Computed values

Compound, Symmetry, experiment, Theory, Remark, Result
RbBaCrH6, F-43m, -, hybrid DFT (HSE06), -, "theoretical smallest direct band-gap energy E_g,dir 4.76 eV"
CaMoO3, P-1, -, hybrid DFT (HSE06), -, "theoretical smallest direct band-gap energy E_g,dir 1.39 eV"
chalcopyrite silver gallium sulfide, -, "band gap 2.56 eV, band gap 2.62 eV (298 K)", GW (G0W0@r²SCAN), -, "theoretical smallest direct band-gap energy E_g,dir 2.35 eV; spectral weight of the quasiparticle peak at the VBM 0.77; Z_CBM 0.80; theoretical electronic band gap E_g with SOC included 2.34 eV; theoretical E_g^dir (with SOC) 2.34 eV"
C6H22N4O16P4Zn4, P-1, -, hybrid DFT (HSE06), -, "theoretical smallest direct band-gap energy E_g,dir 6.34 eV; theoretical electronic band gap E_g with SOC included 6.34 eV"
Ca2CoNb2O8, C2/c, -, hybrid DFT (HSE06), -, "theoretical smallest direct band-gap energy E_g,dir 4.01 eV"
Nd3IrO7, P2_1/c, -, DFT (r2SCAN), 4f levels left out, "theoretical smallest direct band-gap energy E_g,dir 0.69 eV; theoretical electronic band gap E_g with SOC included 0.52 eV"
Ca3SbAs, Cmce, -, hybrid DFT (HSE06), -, "theoretical smallest direct band-gap energy E_g,dir 0.26 eV; theoretical electronic band gap E_g with SOC included 0.20 eV; theoretical E_g^dir (with SOC) 0.20 eV"
KLi6TaO6, R-3m, -, hybrid DFT (HSE06), -, "theoretical smallest direct band-gap energy E_g,dir 6.34 eV; theoretical electronic band gap E_g with SOC included 6.11 eV; theoretical E_g^dir (with SOC) 6.29 eV"
FrRbCu2Te2, Cm, -, r²SCAN+rVV10, -, "theoretical smallest direct band-gap energy E_g,dir 0.77 eV; theoretical electronic band gap E_g with SOC included 0.72 eV; theoretical E_g^dir (with SOC) 0.75 eV"
Sr2CaBi2, P-3m1, -, hybrid DFT (HSE06), -, "theoretical smallest direct band-gap energy E_g,dir 0.52 eV; theoretical electronic band gap E_g with SOC included 0.31 eV; theoretical E_g^dir (with SOC) 0.31 eV"
NiInTiSe3, P2_1/m, -, hybrid DFT (HSE06), -, "theoretical smallest direct band-gap energy E_g,dir 0.19 eV"
NdDy3S6, P21/m, -, hybrid DFT (HSE06), 4f levels left out, "theoretical smallest direct band-gap energy E_g,dir 1.81 eV"
Pb5MnSb2O11, Cmcm, -, hybrid DFT (HSE06), -, "theoretical smallest direct band-gap energy E_g,dir 2.34 eV; theoretical electronic band gap E_g with SOC included 2.19 eV"
WAs2O8, C2/m, -, hybrid DFT (HSE06), -, "theoretical smallest direct band-gap energy E_g,dir 4.13 eV; theoretical electronic band gap E_g with SOC included 4.12 eV; theoretical E_g^dir (with SOC) 4.12 eV"
CaAc2HfO6, P21/c, -, DFT (r2SCAN), -, "theoretical smallest direct band-gap energy E_g,dir 5.40 eV; theoretical electronic band gap E_g with SOC included 5.31 eV"
cesium tetrafluoroaluminate (CsAlF4), P-62m, -, GW (G0W0@r²SCAN), -, "theoretical smallest direct band-gap energy E_g,dir 11.92 eV; spectral weight of the quasiparticle peak at the VBM 0.82; Z_CBM 0.90; theoretical electronic band gap E_g with SOC included 11.86 eV; theoretical E_g^dir (with SOC) 11.88 eV"
beta-K2SO4-type rubidium tetrabromozincate, -, -, hybrid DFT (HSE06), -, "theoretical smallest direct band-gap energy E_g,dir 4.96 eV; theoretical electronic band gap E_g with SOC included 4.87 eV"
Co2(PO4)(OH), Pnnm, -, hybrid DFT (HSE06), -, "theoretical smallest direct band-gap energy E_g,dir 4.34 eV"
Ba2UVS6, Fm-3m, -, hybrid DFT (HSE06), -, "theoretical smallest direct band-gap energy E_g,dir 0.95 eV"
Cs2AcIO6, R-3m, -, hybrid DFT (HSE06), -, "theoretical smallest direct band-gap energy E_g,dir 4.06 eV; theoretical electronic band gap E_g with SOC included 4.07 eV; theoretical E_g^dir (with SOC) 4.07 eV"
Ge3Se2I2, C2/m, -, hybrid DFT (HSE06), -, "theoretical smallest direct band-gap energy E_g,dir 1.17 eV; theoretical electronic band gap E_g with SOC included 1.10 eV; theoretical E_g^dir (with SOC) 1.12 eV"
tellurium tetrafluoride (TeF4), C2/c, -, hybrid DFT (HSE06), -, "theoretical smallest direct band-gap energy E_g,dir 5.53 eV; theoretical electronic band gap E_g with SOC included 5.50 eV; theoretical E_g^dir (with SOC) 5.50 eV"
C12H8B2Br2O2, P21/c, -, hybrid DFT (HSE06), -, "theoretical smallest direct band-gap energy E_g,dir 3.94 eV; theoretical electronic band gap E_g with SOC included 3.45 eV"
SrGa4S7, Pmn21, -, DFT (r2SCAN), -, "theoretical smallest direct band-gap energy E_g,dir 3.16 eV"